When Nb2Cr3Ga [R-3m] is calculated with r2SCAN, the principal EFG component Vzz at the Nb site is -1.56 ×10²¹ V/m², the Nb quadrupolar asymmetry parameter ηQ is 0.00, the magnitude of e²qQ/h at the Nb site is 12.0 MHz, the Nb NQR frequency ν_NQR (highest line) is 2.01 MHz, the principal EFG component Vzz at the Cr site is 3.43 ×10²¹ V/m² and the Cr quadrupolar asymmetry parameter ηQ is 0.09.